Computed values

AgCuSb [F-43m, no. 216]
functional: LAK
density of states within about 0.2 eV of the Fermi level: 0.370 states/eV per atom
mean Fermi velocity: 9.325 10⁵ m/s

EuIr2Ge2 [I4/mmm, no. 139], using the CaIr2Ge2 cell parameters
functional: GGA-PBEsol
density of states within about 0.2 eV of the Fermi level: 0.909 states/eV per atom
spin polarisation near the Fermi level: 63.72 %
largest spin moment on one atom: 6.700 μB

BaAuSi [P-6m2, no. 187]
functional: HSEsol
density of states within about 0.2 eV of the Fermi level: 0.590 states/eV per atom
mean Fermi velocity: 5.072 10⁵ m/s

WMoRu [P4/nmm, no. 129], using the NbMoRu cell parameters
functional: LDA
density of states within about 0.2 eV of the Fermi level: 0.744 states/eV per atom

TiWPtAl3 [Amm2, no. 38], uniaxially strained by -3% along [010], zero transverse strain
functional: GGA-PBEsol
density of states within about 0.2 eV of the Fermi level: 0.284 states/eV per atom
energy relative to the unstrained cell: 10.83 meV/atom
uniaxial stress, positive in tension: -8.089 GPa

HgAu2ZnGa [P3m1, no. 156]
functional: PBEsol+D3(BJ)
density of states within about 0.2 eV of the Fermi level: 0.275 states/eV per atom

CoPt3 [Pm-3m, no. 221]
functional: r2SCAN+SOC
density of states within about 0.2 eV of the Fermi level: 1.394 states/eV per atom
largest spin moment on one atom: 2.207 μB
largest orbital moment on one atom, in size: 0.083 μB
lab value: ordered moment 1.64 μB (Cu3Au type, for Co, atomically ordered)

VAuGa2 [P4/mmm, no. 123]
functional: r²SCAN
density of states within about 0.2 eV of the Fermi level: 0.386 states/eV per atom
mean Fermi velocity: 4.126 10⁵ m/s
Drude plasma energy (mean over directions): 3.964 eV
Drude plasma energy (in the basal plane): 4.182 eV
Drude plasma energy (along c): 3.488 eV
resistivity times mean free path, ρλ (mean over directions): 17.25 10⁻¹⁶ Ω m²

BaSrPtZn [R3m]
functional: r2SCAN+D3(BJ)-ATM
density of states within about 0.2 eV of the Fermi level: 0.609 states/eV per atom

rhombohedral perovskite LaCuO3
functional: MS-PBEl
density of states within about 0.2 eV of the Fermi level: 0.245 states/eV per atom

ScAg2Si2 [I4/mmm]
functional: GGA-PBEsol
density of states within about 0.2 eV of the Fermi level: 0.267 states/eV per atom
shear modulus (Hill average): 42.56 GPa
Young's modulus (Hill average): 113.8 GPa
elastic constant C11: 147.8 GPa
elastic constant C12: 97.31 GPa
elastic constant C13: 92.08 GPa

La3AuCu2 [P4/mmm, no. 123]
functional: GGA-PBEsol
remark: doubtful
density of states within about 0.2 eV of the Fermi level: 0.975 states/eV per atom